PBEsol run on (11-20) hexagonal Ba2AgAuBi2 surface in P-6m2, no. 187, 10.0 Å film (remark: doubtful: it includes the strain energy of another functional's geometry) finished: specific surface energy = 0.74 J/m²
PBEsol run on (110) CsCl-type MgSc surface, 7.6 Å film finished: specific surface energy = 1.17 J/m²
PET-OMat-S (machine-learned potential) run on (001) monoclinic BiS2 surface in C2/m, no. 12, 4.4 Å film finished: specific surface energy = 0.07 J/m²
PBE run on (100) tetragonal In2SbAs surface in P-4m2, no. 115, 11.4 Å film finished: specific surface energy = 0.39 J/m²
PBEsol run on W2MoSi6 in C222, (001) surface, 13.2 Å film finished: specific surface energy = 2.26 J/m²
MACE-MPA-0 (machine-learned potential) run on (110) tetragonal CrCo surface in P4/mmm, no. 123, 8.6 Å film finished: specific surface energy = 2.84 J/m²
RPBE+D3 run on In6As5Sb in Cm, (010) surface, 13.1 Å film (remark: doubtful: it includes the strain energy of another functional's geometry) finished: specific surface energy = 0.59 J/m²
MEAM (force field) run on (0001) hcp Mn surface in P63/mmc, no. 194, 4.0 Å film finished: specific surface energy = 1.34 J/m²
PBEsol run on (001) orthorhombic HfNbN2 surface in Pmmn, no. 59, 5.3 Å film finished: specific surface energy = 2.44 J/m²
PBE run on (010) monoclinic GaAl2P3 surface in Cc, no. 9, 5.8 Å film finished: specific surface energy = 0.87 J/m²
vdW-DF-cx run on (100) orthorhombic InAl4Sb5 surface in Imm2, no. 44, 8.9 Å film (remark: doubtful: it includes the strain energy of another functional's geometry) finished: specific surface energy = 0.67 J/m²
PBEsol+D3(BJ) run on zinc-blende AlP in F-43m, (110) surface, 9.7 Å film (remark: doubtful: it includes the strain energy of another functional's geometry) finished: specific surface energy = 1.29 J/m²
revPBE run on stishovite (SiO2) in P42/mnm, (100) surface, 14.7 Å film (remark: doubtful: it includes the strain energy of another functional's geometry) finished: specific surface energy = 0.84 J/m²; vs experiment: SiO2 (amorphous): mean surface energy = 0.27 J/m² (surface enthalpy)
PBEsol run on (11-20) trigonal BeGeAs2 surface in P3m1, no. 156, 7.6 Å film finished: specific surface energy = 0.74 J/m²
PBEsol run on (100) orthorhombic Ru3Pt surface in Imm2, no. 44, 8.1 Å film finished: specific surface energy = 3.35 J/m²
PET-OMat-S (machine-learned potential) run on (10-11) rhombohedral RuIr surface in R-3m, no. 166, 4.7 Å film finished: specific surface energy = 2.67 J/m²